HSE06 on r²SCAN+rVV10 geometries predicts that wurtzite GaN doped with 25% Y on the cation sites (stress-free, one quasi-random Ga36Y12N48 cell, uniform polarization reversal through the layered hexagonal structure) has a theoretical energy band gap (at the transition state) of 2.24 eV. HSE06 on r²SCAN+rVV10 geometries predicts that tetragonal (P42/nmc) ZrO2 with Mg on 6.25% of the cation sites and compensating vacancies on 3.12% of the O sites (clamped to the polar phase's (111) plane at +2% biaxial strain, in its own lowest orientation, one quasi-random Zr30Mg2O62 cell) (remark: not checked against measurements; the tetragonal cell is distorted, and is tetragonal only on average) has a theoretical energy band gap (counting any defect levels) of 5.46 eV. r2SCAN gives layered hexagonal (held flat) Al0.67Sc0.33N with B on 16.7% of the cation sites (clamped to the wurtzite phase's (0001) plane at +3% biaxial strain, one quasi-random Al24Sc16B8N48 cell) (remark: the same calculation in HSE06 missed its lab check) a theoretical energy band gap (counting any defect levels) of 1.80 eV. HSE06 on r²SCAN+rVV10 geometries predicts that anatase TiO2 co-doped with 1 Lu substituting for Ti and 1 interstitial H per 8 formula units (lowest arrangement found, stress-free, space group Cm) (remark: not checked against measurements; 4f levels left out) has a theoretical energy band gap of 3.74 eV.